{"compound": "an isolated pair of neutral Ga and Pt atoms", "system": "lowest electronic state found, head-on collision, by centre-of-mass energy", "method": "scalar-relativistic LDA", "remark": "not checked against measurements", "distance of closest approach (at 300 eV) [Å]": 0.895, "distance of closest approach (at 1000 eV) [Å]": 0.667, "distance of closest approach (at 3000 eV) [Å]": 0.4938}
{"compound": "pair of neutral F and Sr atoms in vacuum", "system": "lowest-energy state found, zero impact parameter, as a function of c.m. collision energy", "method": "scalar-relativistic ωB97M-V", "remark": "not checked against measurements", "distance of closest approach (at 1000 eV) [Å]": 0.4438, "distance of closest approach (at 3000 eV) [Å]": 0.2896}
{"compound": "pair of neutral Ne and Fe atoms in vacuum", "system": "lowest-energy state found, zero impact parameter, as a function of c.m. collision energy", "method": "scalar-relativistic Hartree-Fock", "remark": "not checked against measurements", "distance of closest approach (at 1000 eV) [Å]": 0.4043, "distance of closest approach (at 3000 eV) [Å]": 0.2576}
{"compound": "an isolated pair of neutral N and Co atoms", "system": "lowest electronic state found, head-on collision, by centre-of-mass energy", "method": "scalar-relativistic LDA", "remark": "not checked against measurements", "distance of closest approach (at 1000 eV) [Å]": 0.3591, "distance of closest approach (at 3000 eV) [Å]": 0.2233}
{"compound": "pair of neutral Ru and I atoms in vacuum", "system": "lowest-energy state found, zero impact parameter, as a function of c.m. collision energy", "method": "scalar-relativistic ωB97M-V", "remark": "not checked against measurements", "distance of closest approach (at 1 eV) [Å]": 1.961, "distance of closest approach (at 3 eV) [Å]": 1.882, "distance of closest approach (at 10 eV) [Å]": 1.717, "distance of closest approach (at 30 eV) [Å]": 1.504, "distance of closest approach (at 100 eV) [Å]": 1.231, "distance of closest approach (at 300 eV) [Å]": 0.973}
{"compound": "pair of neutral S and I atoms in vacuum", "system": "lowest-energy state found, zero impact parameter, as a function of c.m. collision energy", "method": "scalar-relativistic ωB97M-V", "remark": "not checked against measurements", "distance of closest approach (at 1 eV) [Å]": 1.854, "distance of closest approach (at 3 eV) [Å]": 1.775, "distance of closest approach (at 10 eV) [Å]": 1.616, "distance of closest approach (at 30 eV) [Å]": 1.404, "distance of closest approach (at 100 eV) [Å]": 1.114, "distance of closest approach (at 300 eV) [Å]": 0.833}
{"compound": "pair of neutral Al and Mn atoms in vacuum", "system": "lowest-energy state found, zero impact parameter, as a function of c.m. collision energy", "method": "scalar-relativistic LDA", "remark": "not checked against measurements", "distance of closest approach (at 1 eV) [Å]": 1.713, "distance of closest approach (at 3 eV) [Å]": 1.593, "distance of closest approach (at 10 eV) [Å]": 1.376, "distance of closest approach (at 30 eV) [Å]": 1.139, "distance of closest approach (at 100 eV) [Å]": 0.890, "distance of closest approach (at 300 eV) [Å]": 0.653}
{"compound": "an isolated pair of neutral He and Ag atoms", "system": "lowest electronic state found, head-on collision, by centre-of-mass energy", "method": "scalar-relativistic MP2", "remark": "not checked against measurements", "distance of closest approach (at 1000 eV) [Å]": 0.2754, "distance of closest approach (at 3000 eV) [Å]": 0.1552}